Computed values

an isolated pair of neutral He and Al atoms (lowest electronic state found, head-on collision, by centre-of-mass energy) was studied in scalar-relativistic LDA (remark: not checked against measurements), where its distance of closest approach (at 1000 eV) equals 0.1589 Å and its distance of closest approach (at 3000 eV) equals 0.0783 Å.
an isolated pair of neutral K and Sn atoms (lowest electronic state found, head-on collision, by centre-of-mass energy) was studied in scalar-relativistic r2SCAN (remark: not checked against measurements), where its distance of closest approach (at 1000 eV) equals 0.598 Å and its distance of closest approach (at 3000 eV) equals 0.405 Å.
Within scalar-relativistic MP2, an isolated Cl⁰–Ca⁰ atom pair (lowest electronic state found, head-on collision, vs. center-of-mass energy) (remark: not checked against measurements) is found to have a distance of closest approach (at 1 eV) of 1.775 Å, a distance of closest approach (at 3 eV) of 1.701 Å, a distance of closest approach (at 10 eV) of 1.530 Å, a distance of closest approach (at 30 eV) of 1.278 Å, a distance of closest approach (at 100 eV) of 0.962 Å and a distance of closest approach (at 300 eV) of 0.713 Å.
Within scalar-relativistic CCSD(T), an isolated O⁰–Sr⁰ atom pair (lowest electronic state found, head-on collision, vs. center-of-mass energy) (remark: not checked against measurements) is found to have a distance of closest approach (at 1000 eV) of 0.4275 Å and a distance of closest approach (at 3000 eV) of 0.2774 Å.
an isolated pair of neutral As and Pd atoms (lowest electronic state found, head-on collision, by centre-of-mass energy) was studied in scalar-relativistic CCSD(T) (remark: not checked against measurements), where its distance of closest approach (at 1000 eV) equals 0.633 Å and its distance of closest approach (at 3000 eV) equals 0.4577 Å.
an isolated Sc⁰–Cu⁰ atom pair (lowest electronic state found, head-on collision, vs. center-of-mass energy) was studied in scalar-relativistic CCSD(T) (remark: not checked against measurements), where its distance of closest approach (at 1 eV) equals 1.826 Å, its distance of closest approach (at 3 eV) equals 1.673 Å, its distance of closest approach (at 300 eV) equals 0.709 Å, its distance of closest approach (at 1000 eV) equals 0.514 Å and its distance of closest approach (at 3000 eV) equals 0.3489 Å.
Within scalar-relativistic PBE0, an isolated Te⁰–I⁰ atom pair (lowest electronic state found, head-on collision, vs. center-of-mass energy) (remark: not checked against measurements) is found to have a distance of closest approach (at 1 eV) of 2.133 Å, a distance of closest approach (at 3 eV) of 2.042 Å, a distance of closest approach (at 10 eV) of 1.855 Å, a distance of closest approach (at 30 eV) of 1.612 Å, a distance of closest approach (at 100 eV) of 1.295 Å and a distance of closest approach (at 300 eV) of 1.018 Å.
an isolated Sc⁰–Os⁰ atom pair (lowest electronic state found, head-on collision, vs. center-of-mass energy) was studied in scalar-relativistic MP2 (remark: not checked against measurements), where its distance of closest approach (at 300 eV) equals 0.840 Å and its distance of closest approach (at 1000 eV) equals 0.623 Å.
Within scalar-relativistic CCSD(T), an isolated pair of neutral B and Te atoms (lowest electronic state found, head-on collision, by centre-of-mass energy) (remark: not checked against measurements) is found to have a distance of closest approach (at 1 eV) of 1.517 Å, a distance of closest approach (at 3 eV) of 1.459 Å, a distance of closest approach (at 10 eV) of 1.326 Å, a distance of closest approach (at 30 eV) of 1.128 Å, a distance of closest approach (at 100 eV) of 0.852 Å and a distance of closest approach (at 300 eV) of 0.622 Å.
an isolated Te⁰–Hf⁰ atom pair (lowest electronic state found, head-on collision, vs. center-of-mass energy) was studied in scalar-relativistic r2SCAN (remark: not checked against measurements), where its distance of closest approach (at 300 eV) equals 0.991 Å, its distance of closest approach (at 1000 eV) equals 0.740 Å and its distance of closest approach (at 3000 eV) equals 0.546 Å.
an isolated Cd⁰–Hg⁰ atom pair (lowest electronic state found, head-on collision, vs. center-of-mass energy) was studied in scalar-relativistic ωB97M-V (remark: not checked against measurements), where its distance of closest approach (at 1 eV) equals 2.423 Å, its distance of closest approach (at 3 eV) equals 2.150 Å, its distance of closest approach (at 10 eV) equals 1.850 Å, its distance of closest approach (at 30 eV) equals 1.580 Å, its distance of closest approach (at 100 eV) equals 1.284 Å and its distance of closest approach (at 300 eV) equals 1.018 Å.
an isolated Ne⁰–W⁰ atom pair (lowest electronic state found, head-on collision, vs. center-of-mass energy) was studied in scalar-relativistic LDA (remark: not checked against measurements), where its distance of closest approach (at 1000 eV) equals 0.511 Å and its distance of closest approach (at 3000 eV) equals 0.3503 Å.
Within scalar-relativistic CCSD(T), an isolated Sc⁰–Mn⁰ atom pair (lowest electronic state found, head-on collision, vs. center-of-mass energy) (remark: not checked against measurements) is found to have a distance of closest approach (at 30 eV) of 1.129 Å, a distance of closest approach (at 100 eV) of 0.891 Å, a distance of closest approach (at 300 eV) of 0.692 Å, a distance of closest approach (at 1000 eV) of 0.500 Å and a distance of closest approach (at 3000 eV) of 0.334 Å.
Within scalar-relativistic r2SCAN, an isolated Na⁰–Bi⁰ atom pair (lowest electronic state found, head-on collision, vs. center-of-mass energy) (remark: not checked against measurements; lacks spin-orbit coupling, which matters here) is found to have a distance of closest approach (at 1 eV) of 2.178 Å, a distance of closest approach (at 3 eV) of 1.978 Å, a distance of closest approach (at 10 eV) of 1.649 Å, a distance of closest approach (at 30 eV) of 1.341 Å and a distance of closest approach (at 100 eV) of 1.046 Å.
Within scalar-relativistic Hartree-Fock, an isolated Zn⁰–Pb⁰ atom pair (lowest electronic state found, head-on collision, vs. center-of-mass energy) (remark: not checked against measurements) is found to have a distance of closest approach (at 300 eV) of 0.923 Å, a distance of closest approach (at 1000 eV) of 0.679 Å and a distance of closest approach (at 3000 eV) of 0.4998 Å.
Within scalar-relativistic PBE0, an isolated Zr⁰–Cd⁰ atom pair (lowest electronic state found, head-on collision, vs. center-of-mass energy) (remark: not checked against measurements) is found to have a distance of closest approach (at 1000 eV) of 0.691 Å and a distance of closest approach (at 3000 eV) of 0.4874 Å.
Within scalar-relativistic r2SCAN, an isolated neutral Mn–Mn atom pair (lowest electronic state found, head-on collision, vs. center-of-mass energy) (remark: not checked against measurements) is found to have a distance of closest approach (at 1 eV) of 1.943 Å, a distance of closest approach (at 3 eV) of 1.535 Å, a distance of closest approach (at 10 eV) of 1.271 Å, a distance of closest approach (at 30 eV) of 1.095 Å, a distance of closest approach (at 100 eV) of 0.885 Å and a distance of closest approach (at 300 eV) of 0.691 Å.
Within scalar-relativistic CCSD(T), an isolated pair of neutral As and Sb atoms (lowest electronic state found, head-on collision, by centre-of-mass energy) (remark: not checked against measurements) is found to have a distance of closest approach (at 1 eV) of 1.851 Å, a distance of closest approach (at 3 eV) of 1.781 Å, a distance of closest approach (at 10 eV) of 1.630 Å, a distance of closest approach (at 30 eV) of 1.418 Å, a distance of closest approach (at 100 eV) of 1.142 Å and a distance of closest approach (at 300 eV) of 0.905 Å.
an isolated pair of neutral Ca and Kr atoms (lowest electronic state found, head-on collision, by centre-of-mass energy) was studied in scalar-relativistic CCSD(T) (remark: not checked against measurements; less sure, as one determinant describes the pair poorly), where its distance of closest approach (at 100 eV) equals 1.093 Å.
an isolated pair of neutral Al and Kr atoms (lowest electronic state found, head-on collision, by centre-of-mass energy) was studied in scalar-relativistic MP2 (remark: not checked against measurements), where its distance of closest approach (at 1000 eV) equals 0.4965 Å and its distance of closest approach (at 3000 eV) equals 0.3239 Å.
an isolated pair of neutral Ge and Os atoms (lowest electronic state found, head-on collision, by centre-of-mass energy) was studied in scalar-relativistic LDA (remark: not checked against measurements), where its distance of closest approach (at 300 eV) equals 0.892 Å, its distance of closest approach (at 1000 eV) equals 0.666 Å and its distance of closest approach (at 3000 eV) equals 0.4936 Å.
an isolated Ge⁰–Pb⁰ atom pair (lowest electronic state found, head-on collision, vs. center-of-mass energy) was studied in scalar-relativistic ωB97M-V (remark: not checked against measurements; lacks spin-orbit coupling, which matters here), where its distance of closest approach (at 1 eV) equals 1.976 Å, its distance of closest approach (at 3 eV) equals 1.864 Å, its distance of closest approach (at 10 eV) equals 1.662 Å, its distance of closest approach (at 30 eV) equals 1.433 Å and its distance of closest approach (at 100 eV) equals 1.167 Å.
an isolated pair of neutral Mo and Rh atoms (lowest electronic state found, head-on collision, by centre-of-mass energy) was studied in scalar-relativistic CCSD(T) (remark: not checked against measurements; less sure, as one determinant describes the pair poorly), where its distance of closest approach (at 1 eV) equals 1.704 Å, its distance of closest approach (at 3 eV) equals 1.639 Å and its distance of closest approach (at 300 eV) equals 0.908 Å.
Within scalar-relativistic Hartree-Fock, an isolated pair of neutral Be and Ru atoms (lowest electronic state found, head-on collision, by centre-of-mass energy) (remark: not checked against measurements) is found to have a distance of closest approach (at 1 eV) of 1.761 Å, a distance of closest approach (at 3 eV) of 1.511 Å, a distance of closest approach (at 10 eV) of 1.256 Å, a distance of closest approach (at 30 eV) of 1.010 Å, a distance of closest approach (at 100 eV) of 0.759 Å and a distance of closest approach (at 300 eV) of 0.545 Å.